Simulation summary

Task: estimate the CHGNet 0.3.0 (machine-learned potential) result for NaBaHfBiO6 [F-43m] (-1.5% uniaxial strain along [110]).
Answer: ΔE vs. the undeformed cell -0.426 meV/atom and uniaxial stress (tension positive) -1.844 GPa

Q: What does PET-OMat-S+D3(BJ) (machine-learned potential) give for Sn2Ti2S7Se [P3m1] ([1-100] axis strained uniaxially by +0.8%) (remark: doubtful: the cells may differ in a second way, such as a distortion that only some of them made, so their differences needn't come from the stated change)?
A: The ΔE vs. the undeformed cell is 0.485 meV/atom and the uniaxial stress (tension positive) is 0.920 GPa.

Q: What does CHGNet 0.3.0 (machine-learned potential) give for BiSbS3 [C2] (biaxially strained by +3.6% in the (100) plane, cell otherwise fixed) (remark: doubtful: it relaxed to a cell whose proportions differ from the given one's by over 8%)?
A: The ΔE vs. the undeformed cell is 5.967 meV/atom and the avg. in-plane stress (+ = tension) is 0.871 GPa.

Q: What does PBE give for Bi6Cd8NaCs [Pmmm] ((001) plane strained biaxially by +0.75%) (remark: doubtful)?
A: The ΔE vs. the undeformed cell is 0.174 meV/atom.

Task: estimate the PBEsol result for ordered Zr0.5Ti0.5O2 [I-4m2] ((001) plane strained biaxially by -1.6%).
Answer: ΔE vs. the undeformed cell 5.619 meV/atom and avg. in-plane stress (+ = tension) -4.234 GPa

Task: estimate the PET-OMat-S (machine-learned potential) result for Ni2Co2RuSi10 [R3m] ((0001) plane strained biaxially by +3.6%).
Answer: ΔE vs. the undeformed cell 21.77 meV/atom and avg. in-plane stress (+ = tension) 7.344 GPa

Task: estimate the EAM (force field) result for MoWZr [Imma] (biaxially strained by +1% in the (001) plane, cell otherwise fixed).
Answer: ΔE vs. the undeformed cell 5.561 meV/atom and avg. in-plane stress (+ = tension) 4.764 GPa

Q: What does r2SCAN give for Sr2HfZrO6 [P21/c] (+0.8% biaxial strain in the (001) plane)?
A: The ΔE vs. the undeformed cell is 1.574 meV/atom and the avg. in-plane stress (+ = tension) is 2.465 GPa.

Q: What does rigid-ion Morse (force field) give for ordered Ge0.25Si0.75O2 [P3] ((0001) plane strained biaxially by -1.5%)?
A: The ΔE vs. the undeformed cell is 3.156 meV/atom and the avg. in-plane stress (+ = tension) is -1.608 GPa.

Q: What does PET-MAD-S 1.6 (machine-learned potential) give for AuAgPb3 [C2] (-3% uniaxial strain along [001])?
A: The ΔE vs. the undeformed cell is 1.286 meV/atom and the uniaxial stress (tension positive) is -0.556 GPa.

Task: estimate the MACE-MPA-0 (machine-learned potential) result for Mn2IrBa3O9 [R3m] ((0001) plane strained biaxially by -4.5%).
Answer: ΔE vs. the undeformed cell 36.51 meV/atom and avg. in-plane stress (+ = tension) -10.07 GPa

Q: What does MEAM (force field) give for alpha-Ti [P63/mmc] (+5.4% shear strain between [0001] and [1-100])?
A: The ΔE vs. the undeformed cell is 7.140 meV/atom and the τ is 2.638 GPa.